First-principles data

rev-vdW-DF2 run on WAsBr (space group P-6m2) finished: atomic volume = 19.8 Å³ per atom
r2SCAN+rVV10 run on 1T-HfSe₂ finished: atomic volume = 25.2 Å³ per atom